Simulation summary

HF(a) → F(a) + H(a) dissociation step on the Pt(111) facet
functional: rev-vdW-DF2
d_TS(F-H), breaking bond: 1.50 Å
magnitude of the TS imaginary frequency with the slab atoms held fixed: 433 cm^-1
transition-state net Bader charge of the adsorbate: -0.30 e
E_ZPE(TS) − E_ZPE(IS): -0.08 eV

oxygen vacancy near the a-ZrO₂/a-SiO₂ interface, site in the amorphous SiO₂ film, 1.4 Å off interface 2, bonds to 2 silicon and 1 zirconium
functional: HSE06 hybrid DFT
remark: one site in one model
M_tot (spin) for charge state -1: 1 μ_B
d_min(Si-Zr) across the vacancy, q = -1: 2.79 Å
highest Hirshfeld atomic spin density, on Zr, q = -1: 0.71 μ_B

AlN(0001) with 75% F coverage relative to the top-layer Al sites, surface F atom (bonded to Al, and to Zr of the adsorbate; 0.1 Å below the adsorbate-free surface's top heavy atom; one of 2 alike) beside intact adsorbed ZrCl4, at a coverage of 1.00/nm²
functional: HSE06 ΔSCF on r2SCAN+rVV10 geometries
remark: its lab check passed, but had no case like this; the slab has an unscreened polarization field; the slab's own field lowers the top's lines by roughly 0.55 eV against the substrate's; a bond of the surface opens
binding energy E_b of the fluorine 1s level with respect to the vacuum level of the surface without adsorbates (calibrated to one measured line): 692.37 eV

elementary step CH₃CH(CH₃)OH* → CH₃C(CH₃)OH* + H* on PF₃-covered Ru(0001) with 2.9 preadsorbed PF₃ per nm², cell cross-section 1.02 nm^2
functional: harmonic transition-state theory on optB88-vdW//rev-vdW-DF2
remark: the same calculation in rev-vdW-DF2 missed its lab check on clean surfaces' barriers; may be too fast, as any rise to the separated fragments isn't counted
log10(k_1/s⁻¹), forward step, T = 200 °C: 3.8
log10(k_1/s⁻¹), forward step, T = 300 °C: 5.3
log10(k_1/s⁻¹), forward step, T = 400 °C: 6.3

an adlayer of atomic O on Rh(100), 1.16 nm² cell
functional: optB88-vdW//rev-vdW-DF2
adlayer formation energy per adsorbate at 0.9/nm², with gas-phase O₂ as the reference state: -2.20 eV
adlayer formation energy per adsorbate at 2.6/nm², with gas-phase O₂ as the reference state: -2.20 eV

amorphous Si₃N₄ terminated with 4.3 F atoms and 4.3 NH groups per nm², etch step (*N)SiF3 + CF4(g) → *N(CF3) + SiF4(g) (CF4 breaking the last Si-N back bond; once the site has reacted with 2 HF), reacting Si initially has nearest neighbors F at 1.57, 1.58 and 1.58 Å and N at 1.67 Å and loses its bond to the one at 1.67 Å, 1.16 nm² cell
functional: HSE06-D3(BJ)//r2SCAN+rVV10
remark: not checked against measurements; one patch of a glass that a learned potential made; one site of one small amorphous model; the surface is metastable, as it has a lower form
binding energy of the reactant to the surface (negative if bound): -0.26 eV

dissociation of adsorbed CH₂N to adsorbed CH₂ and N on Sc/Si-terminated ScSi(010) (unit cell with c < a < b)
functional: RPBE//rev-vdW-DF2
remark: not checked against measurements
ΔE of reaction with adsorbates at infinite separation: 0.39 eV

monoclinic ZrO₂ [No. 14], complex formed by a titanium substitutional on zirconium and interstitial oxygen (Ti_Zr–Oᵢ), charge +1, spin 1/2, about C1 symmetry, nucleus: Zr with 8 O at 2.10 to 2.37 Å, 2.2 Å from the atom with the most spin
functional: PBEsol on HSE06 geometries
remark: the isotropic part lacks core polarization
Zr-91 spin-dipolar hyperfine constant A_dip (A∥ = A_iso + 2A_dip): -0.22 MHz

OH/H-terminated Ge(100)-(2×1) (one of each per dimer, all OH on one side of the row), etch step (*Ge)2(*GeH)Ge(OH) + HCl(g) → (*Ge)(*GeH)GeCl(OH) + *GeH (HCl breaking the Ge-Ge back bond), at the Ge that loses its 2.45 Å bond, starting from O at 1.80 Å and Ge at 2.44, 2.45, 2.52 Å, 1.28 nm² surface cell
functional: r2SCAN+rVV10
Δμ_⊥ per cell (initial surface → adsorbed products, outward positive): -0.10 e Å

alpha-Al₂O₃, complex formed by a zinc substitutional on aluminum and an interstitial copper atom (Zn_Al–Cuᵢ), charge +1, spin 1/2, about C1 symmetry, nucleus: O with 4 Al at 1.93 to 2.08 Å and 1 Cu at 1.96 Å, 1.96 Å from the atom with the most spin
functional: DD-PBE0 on HSE06 geometries
isotropic ¹⁷O HFCC: -33.9 MHz
uniaxial hyperfine constant b of the oxygen-17 nucleus (A∥ = a + 2b): -13.2 MHz
electric quadrupole interaction constant eQV_zz/h of O-17: 2.30 MHz
Voronoi atomic spin population ρ: 0.067 electrons

rhombohedral Bi2Te3 [R-3m], Ca on Bi's site
functional: DD-RSH-CAM + a hydrogenic model with r2SCAN's band mass
remark: spin-orbit coupling matters here, and is left out; this method missed its lab check
acceptor ionization energy (0/-1): 0.00 eV
E_CBM - E(0/-1): 0.70 eV

amorphous Al2O3 on amorphous SiO2, Si atom (bonded to 1 H at 1.48 Å and 3 O at 1.58 to 1.66 Å; bonded to the added H; 0.2 Å into the amorphous Al2O3 from the interface) at an O vacancy with added 2 H (charge 0; 0.8 Å into the amorphous Al2O3 from the interface) in a stack
functional: r2SCAN ΔSCF on HSE06 geometries
remark: atoms' shifts narrowly missed their lab check; one small model of the interface; the frozen core made Si's shifts 12% too large in test molecules
Si 2p core-level shift (CLS) referenced to the same atom in the defect-free cell: 0.19 eV

P42/nmc tetragonal HfO₂:(Gd,F), Gd on 12.5% of cation sites, F on 6.25% of anion sites, σ = 0, single SQS configuration, Hf₂₈Gd₄O₆₀F₄
functional: r2SCAN meta-GGA
remark: not checked against measurements; the tetragonal cell is distorted, and is tetragonal only on average; 4f levels left out
calculated energy gap (counting any defect levels): 5.0 eV

a-MgSiO₃, reaction Mg-O + HCl → Mg-Cl + H-O of one molecule with one Mg-O bond, single 3.71 Å bond chosen for low E_TS, 5 O around the attacked Mg, 2 Si and 1 Mg around the leaving O, whose other bonds make 66°, 116° and 143° with this one
functional: r2SCAN+rVV10
remark: a learned potential made the glass; other bonds change too; the molecule falls apart with no barrier; the attacked bond doesn't fully break; counted from a lower form of the glass
zero-point energy correction to the reaction energy (relative to the free gas and the empty glass): 0.11 eV

cubic Mo₃Si [No. 223], copper substitutional on molybdenum (Cu_Mo), chemical potentials bounded by the elemental phases or spontaneous vacancy formation, competing compounds not considered
functional: r2SCAN meta-GGA
remark: not checked against measurements
defect formation energy of dissolved Cu, Mo-rich chemical potentials, bulk Cu reference: 1.97 eV
defect formation energy of dissolved Cu, Si-rich chemical potentials, bulk Cu reference: 1.53 eV

4H-SiC(0001), with one H on each top Si atom, etch step (*C)3Si• + HCl(g) → (*C)3SiCl + H(g) (the dangling bond taking Cl from HCl), 0.98 nm² cell
functional: transition-state theory on r2SCAN+rVV10
remark: this method missed its lab check on barriers; on the hexagonally stacked one of this polytype's two terraces; semilocal DFT tends to lower or remove radicals' barriers
common logarithm of the rate in s⁻¹ per empty site for crossing the barrier from the gas at 1 Torr and 25 °C: 0.9
common logarithm of the rate in s⁻¹ per empty site for crossing the barrier from the gas at 1 Torr and 250 °C: 1.9
common logarithm of the rate in s⁻¹ per empty site for crossing the barrier from the gas at 1 Torr and 600 °C: 2.6
log base 10 of the per-second reaction rate constant of the adsorbed species at 25 °C: 7.7

In₂O₃(111) (bixbyite, clean surface), Cl atom (in ClH2Si; bonded to Si) of reacted SiH2Cl2 (split into ClH2Si (on O) and Cl (on In)), at a coverage of 0.56/nm²
functional: r2SCAN+rVV10
remark: other products may be lower
d(Cl–Si): 2.13 Å
vertical distance above the highest heavy atom of the adsorbate-free surface: 1.5 Å

amorphous Hf2Si2O5N2, reaction Hf-N + HCl → Hf-Cl + H-N of one molecule with one Hf-N bond, mean over 3 typical bonds
functional: rev-vdW-DF2 on r2SCAN+rVV10 geometries
remark: the same calculation in r2SCAN+rVV10 missed its lab check on reaction energies; a learned potential made the glass; the search is unsure in glasses with a metal; many such bonds gave no path; at some sites the attacked bond doesn't fully break; at some sites it includes a lasting rearrangement of the glass
ΔE_rxn (vs. free molecule + empty glass, negative = favourable): 0.67 eV

hydroxylated monoclinic HfO2(-111), with 2.3 terminal OH and 2.3 bridging OH per nm², those unreacted O-H bonds that were held in place (4 per cell) around the step OH* + MeSO3H → O3SMe* + H2O, 1.3 nm² cell
functional: finite-field PBEsol
remark: not checked against measurements; the product may have lower forms; each bond is taken as a local mode
total infrared stretching intensity after the reaction step, polarised perpendicular to the surface: 79 km/mol

gaseous AlMe2(OPh), name: dimethyl(phenoxo)aluminium
functional: G0W0@ωB97X-D3(BJ)//ωB97X-D3(BJ)
BE of occupied level 1 (levels counted from the highest, degeneracies grouped): 8.3 eV

transition state in the aqueous cleavage of the Si-H bond of SiH(CH3)2-H (a cluster model of hydrogen-rich SiC or SiCO) by HF2⁻, 3 further explicit waters, etchant at 1 mol/L, direct path with no adduct; at this point: Si-F forms, Si-H breaks and H transfer
functional: B3LYP-D4/C-PCM
length of the Si–H bond to the leaving group: 1.923 Å
absolute value of the imaginary frequency: 473 cm^-1
internuclear distance of the nascent Si–F bond: 1.777 Å
entering group–reaction centre–leaving group angle: 170 degrees

fivefold-coordinated site on FeF₃(01-12), reaction Fe* + 3 F* + 2 HCl(g) → Fe vacancy + FeFCl2(g) + 2 HF(g) at a top Fe atom (originally bonded to 5 F), 1.33 nm^2 surface supercell
functional: ωB97M-V//r2SCAN+rVV10
remark: r2SCAN+rVV10 missed its lab check on which materials etch
overall ΔE per removed atom: 4.35 eV

clean Ag(111) single-crystal surface, ordered monolayer of the phosphonic acid C8H19O3P (R-PO(OH)2 → RPO3* + H2, R = octyl), 1-molecule cell, 4.63 molecules/nm²
functional: BEEF-vdW on rev-vdW-DF2 geometries
remark: this kind of calculation missed its lab check; such changes were mostly too negative
work function difference (coated minus uncoated): 0.77 eV

missing O atom with S added, near the boundary of amorphous La₂O₃ on amorphous SiO₂, 0.5 Å into the a-La₂O₃ from interface 1
functional: HSE06 hybrid DFT
remark: one site in one model; a metastable level; includes a wider rearrangement of the stack; its depth differs with its charge; this method missed its lab check
(-1/-2) charge transition level above the a-La₂O₃ VBM: 2.94 eV

transition state 2 for oxidative attack of aqueous H₂O₂ on the Si-Ge bond of the SiGe model cluster SiH₂(GeH₃)-GeH₃, 2 further explicit waters, etchant at 1 mol/L, multistep oxidation; at this point: Ge-O forms, Si-Ge breaks, O-O breaks and H transfer
functional: ωB97M-V/SMD//B3LYP-D4
Si-Ge Wiberg bond order (bond to the leaving group): 0.75
IAO-derived charge of the silicon center: 0.64 e
IAO partial charge of the leaving germanium atom: 0.17 e

HfF₄ bulk [C2/c], etch reaction HfF4(s) + 4 iPrOH(g) → Hf(OiPr)4(g) + 4 HF(g)
functional: r2SCAN+rVV10
overall ΔE per removed atom: 4.50 eV

wurtzite CdS [P63mc], Pb on Cd's site
functional: r2SCAN+rVV10 with HSE06 band edges
ZPL position for electron capture by a center of charge +1: 1.38 eV
relaxation energy for electron capture in charge state +1: 0.36 eV
mean phonon energy ħω for electron capture at q = +1: 33 meV
lower-bound estimate of the Huang–Rhys parameter S for electron trapping in charge state +1: 11.0
classical barrier for electron capture by multiphonon emission at a center of charge +1: 0.72 eV
emission linewidth at 300 K for electron capture by the +1 charge state: 0.34 eV

amorphous In-Ga-Zn oxide (In:Ga:Zn = 2:3:1), O atom (bonded to 2 In, 1 Ga and 1 Zn; to 1 In, 1 Ga and 1 Zn without the defect; 2.62 Å from the defect) at interstitial H (charge -1; as H on metal; nearest metals In at 1.9 Å, In at 2.0 Å, Ga at 3.0 Å, Ga at 3.2 Å and In at 3.4 Å)
functional: HSE06 on r2SCAN geometries
remark: such values missed their lab check; a learned potential made the glass; the structure isn't a minimum in HSE06; usually not the lowest form at this charge
C_Q(¹⁷O): 3.09 MHz

indium replacing one silicon atom in the outermost layer of the (0001) surface of Ti₅Si₃ terminated by silicon and titanium, In displaced from the lattice site after relaxation
functional: rev-vdW-DF2
remark: this method missed its lab check on pure metals
ΔE_sub (In from InH₃(g) − 3/2 H₂(g), Si to Si(s)): -1.02 eV

hexagonal La2O3 [P-3m1], F on O's site next to a vacancy of O, charge -3, spin 1, on the O site with 6 La at a mean 2.73 Å and the O site with 4 La at a mean 2.39 Å, about C1 symmetry, nucleus: La with 5 O at 2.36 to 3.12 Å and 1 F at 2.94 Å, 3.84 Å from the atom with the most spin
functional: r2SCAN on HSE06 geometries
remark: hardly checked against measurements for such a metal; the ground state is unsure; the orbital term is left out, and may be large; the isotropic part lacks core polarization
isotropic part of the ¹³⁹La hyperfine tensor: 85.2 MHz
b(¹³⁹La) (A∥ = a_iso + 2b): 7.32 MHz

a shorted capacitor of polar (Pca21) Hf0.5Zr0.5O2 (111) between Ir(111) electrodes, 6 cation planes thick, ordered alloy, fcc Ir strained to fit the film, abrupt single-domain model, polarization counted from cubic fluorite, with 1/2 O removed and 1/2 F added for each outermost cation at its top interface, polarized toward the top interface, at the interface that the polarization points toward
functional: r2SCAN+rVV10
remark: not checked against measurements
number of contacts per unit area between film O and electrode Ir atoms: 4.4 per nm²
minimum O(film)–Ir(electrode) interatomic distance d_min: 2.02 Å
mean interfacial bond length between film O and electrode Ir: 2.06 Å
number of contacts per unit area between film Hf and electrode Ir atoms: 15.5 per nm²
minimum Hf(film)–Ir(electrode) interatomic distance d_min: 2.82 Å
mean interfacial bond length between film Hf and electrode Ir: 3.24 Å

SiHCl₃ on Co/Si-terminated CoSi(100) with preadsorbed acac (2.6 nm⁻²), 1.56 nm² cell, acac: acetylacetonate
functional: rev-vdW-DF2
remark: this method missed its lab check on clean surfaces; a pose with a barely broken bond is lower; an adsorbed state may be short-lived; it may split as it lands; the clean surface's cell may differ in width; it binds differently on the clean surface
adsorption energy penalty vs. the clean surface (positive = weaker binding): 0.66 eV